{"compound": "As2 Na2 Th1", "space_group": "P-3m1, #164", "system": "+2.4% biaxial strain in (11-20), no Poisson relaxation", "method": "DFT-r2SCAN", "strain energy [meV/atom]": 9.561, "average in-plane stress (σxx + σyy)/2 (tensile > 0) [GPa]": 2.247}
{"compound": "Br2 Cl1 H1 Rb4", "space_group": "P2/m, #10", "system": "under uniaxial strain of -1% in the [001] direction", "method": "CHGNet 0.3.0+D3(BJ) (machine-learned potential)", "strain energy [meV/atom]": 0.149, "σ_uniaxial (tensile > 0) [GPa]": -0.128}
{"compound": "half-Heusler titanium cobalt antimonide", "system": "+2.4% biaxial strain in (001), no Poisson relaxation", "method": "PET-OMAD-S (machine-learned potential)", "strain energy [meV/atom]": 19.62, "average in-plane stress (σxx + σyy)/2 (tensile > 0) [GPa]": 7.383}
{"compound": "greenockite (cadmium sulphide)", "system": "uniaxially strained by +1.5% along [1-100], zero transverse strain", "method": "rSCAN", "strain energy [meV/atom]": 1.445, "σ_uniaxial (tensile > 0) [GPa]": 1.262}
{"compound": "sinoite (disilicon dinitride oxide)", "system": "under biaxial strain of +1.5% in the (001) plane", "method": "DFT-PBEsol", "strain energy [meV/atom]": 5.555, "average in-plane stress (σxx + σyy)/2 (tensile > 0) [GPa]": 5.236}
{"compound": "Ruddlesden-Popper Sr3Fe2O6", "system": "+3% shear, axes [001] and [110]", "method": "rigid-ion Morse (force field)", "remark": "not the ground state", "strain energy [meV/atom]": 1.677, "stress in shear [GPa]": 1.294}
{"compound": "chalcopyrite-type CuPN2", "system": "under uniaxial strain of +0.75% in the [110] direction", "method": "DFT-PBEsol", "strain energy [meV/atom]": 0.421, "σ_uniaxial (tensile > 0) [GPa]": 2.044}
{"compound": "Bi1 I6 Li2 Na1", "space_group": "R3, #146", "system": "under biaxial strain of +1.5% in the (0001) plane", "method": "AM05", "strain energy [meV/atom]": 1.188, "average in-plane stress (σxx + σyy)/2 (tensile > 0) [GPa]": 0.373}
{"compound": "Al1 Ga1 P2", "space_group": "P3m1, #156", "system": "under uniaxial strain of +2% in the [11-20] direction", "method": "GFN1-xTB (tight binding)", "strain energy [meV/atom]": 2.660, "σ_uniaxial (tensile > 0) [GPa]": 1.942}
{"compound": "NbRhSn half-Heusler", "system": "uniaxially strained by +1.5% along [111], zero transverse strain", "method": "DFT-r2SCAN", "strain energy [meV/atom]": 3.305, "σ_uniaxial (tensile > 0) [GPa]": 3.840}
{"compound": "As1 Ga4 P1 Sb2", "space_group": "Pmm2, #25", "system": "under uniaxial strain of -1.5% in the [010] direction", "method": "DFT (LDA)", "strain energy [meV/atom]": 1.687, "σ_uniaxial (tensile > 0) [GPa]": -1.430}
{"compound": "Cs3RbLi2P2", "space_group": "Pm", "system": "+3% uniaxial strain along [100], other dimensions held", "method": "DFT-PBEsol", "strain energy [meV/atom]": 2.020, "σ_uniaxial (tensile > 0) [GPa]": 0.626}